Task: estimate the r²SCAN result for a sheet of NbCr2Se6 [C2/m] (1 layer).
Answer: magnetic moment 0.60 μ_B/atom

Q: What does HSE give for FeCo6Ga5(010) surface [No. 65] (18.1 Å thick film) (remark: doubtful: the cells may be in different spin or electronic states, so their differences needn't come from the stated change)?
A: The magnetic moment is 0.90 μ_B/atom.

Task: estimate the EV93 result for Fe2Co3Pt4(001) surface [No. 12] (15.0 Å thick film).
Answer: magnetic moment 1.47 μ_B/atom

Q: What does SOGGA give for tetragonal Sr2CoOsO6(100) surface (8.2 Å thick film)?
A: The magnetic moment is 0.36 μ_B/atom.

Q: What does r²SCAN give for LaCr2P2 [No. 139]?
A: The magnetic moment is 0.94 μ_B/atom.

Q: What does GGA-PBEsol give for a thin film exposing the (001) face of Fe2Pd6Ag (approximately 8 Å thick, indexed in the unit cell of the ordered structure)?
A: The magnetic moment is 0.98 μ_B/atom.

Q: What does GGA-PBEsol give for MnFe2Ni3(110) surface [No. 38] (3.7 Å thick film)?
A: The magnetic moment is 1.92 μ_B/atom.

Task: estimate the r²SCAN result for Hf2Ir2CoNiGa2 [No. 115].
Answer: magnetic moment 0.18 μ_B/atom

Task: estimate the LDA result for the (100) surface of Sr2NiO3Cl [P4/nmm] (9.5 Å film).
Answer: magnetic moment 0.14 μ_B/atom

Task: estimate the HSE result for a thin film exposing the (001) face of ZrIr2Si (~10 Å thick, indexed on the ordered crystal's axes, outermost Ir replaced by Co).
Answer: magnetic moment 0.22 μ_B/atom

Q: What does GGA-PBEsol give for the (110) surface of Zr2TiAl [Fm-3m] (4.8 Å film)?
A: The magnetic moment is 0.00 μ_B/atom.

Q: What does HSE give for Fe2Ni3Cu [No. 123]?
A: The magnetic moment is 1.37 μ_B/atom.

Q: What does GGA-PBEsol give for Pt6Ni5Si(010) surface [No. 65] (5.8 Å thick film)?
A: The magnetic moment is 0.33 μ_B/atom.

Task: estimate the r²SCAN result for BaRhTeO6(11-20) surface [No. 149] (5.2 Å thick film).
Answer: magnetic moment 0.11 μ_B/atom

Q: What does HSE give for the (10-10) surface of NiCu5 [P-3m1] (6.5 Å film)?
A: The magnetic moment is 0.13 μ_B/atom.

Q: What does r²SCAN give for KRbReBr6 [No. 216] (remark: not the ground state)?
A: The magnetic moment is 0.33 μ_B/atom.

Task: estimate the HISS result for sigma-nickel(II) pyrophosphate(010) surface (14.7 Å thick film) (remark: not the ground state).
Answer: magnetic moment 0.36 μ_B/atom

Q: What does r²SCAN give for Ti3Au5(110) surface [No. 123] (4.8 Å thick film)?
A: The magnetic moment is 0.53 μ_B/atom.

Q: What does LDA give for Ni8ZnSi2(001) surface [No. 71] (5.3 Å thick film)?
A: The magnetic moment is 0.17 μ_B/atom.

Q: What does HSE give for Mn6Ga5Al [No. 65]?
A: The magnetic moment is 1.76 μ_B/atom.

Q: What does HISS give for Y2Co2Ga [No. 127] (remark: doubtful: it relaxed to a cell whose proportions differ from the given one's by over 8%)?
A: The magnetic moment is 0.47 μ_B/atom.

Q: What does GGA-PBEsol give for CrCo4(001) surface [No. 87] (5.2 Å thick film) (remark: doubtful)?
A: The magnetic moment is 0.65 μ_B/atom.

Q: What does HSE give for a thin film exposing the (100) face of Fe2Co3Ni2 (~8 Å thick, indexed on the ordered crystal's axes, outermost Fe replaced by Cu)?
A: The magnetic moment is 1.50 μ_B/atom.

Q: What does GGA-PBEsol give for Fe4PdPtNi10 [No. 10]?
A: The magnetic moment is 1.18 μ_B/atom.

Task: estimate the GGA-PBEsol result for PuBr3 [P63/m].
Answer: magnetic moment 1.25 μ_B/atom

Q: What does r²SCAN give for UHg2(10-11) surface [No. 191] (9.8 Å thick film)?
A: The magnetic moment is 0.83 μ_B/atom.

Q: What does GGA-PBEsol give for Fe4Ge(110) surface [No. 87] (4.4 Å thick film)?
A: The magnetic moment is 1.99 μ_B/atom.

Q: What does r²SCAN give for the (001) surface of YRuO3 [Pnma] (5.1 Å film)?
A: The magnetic moment is 0.60 μ_B/atom.

Task: estimate the PBEsol+SOC result for a (001) film of DyTiGe (about 8 Å thick).
Answer: magnetic moment 1.66 μ_B/atom

Task: estimate the BEEF-vdW result for FeCo10Ni [No. 25].
Answer: magnetic moment 1.57 μ_B/atom

Q: What does HSE give for a thin film exposing the (10-10) face of Mn2AlO6 (approximately 8 Å thick, indexed in the unit cell of the ordered structure)?
A: The magnetic moment is 0.56 μ_B/atom.

Q: What does GGA-PBEsol give for the (110) surface of Ni8Cu [I4/mmm] (10.4 Å film)?
A: The magnetic moment is 0.55 μ_B/atom.